When Ti3SiC [No. 63] is calculated with r²SCAN, the absorption of a small sphere in water (400 to 700 nm) is 14 μm²/μm³ and the absorption of a small sphere in water (700 to 1350 nm) is 6.1 μm²/μm³.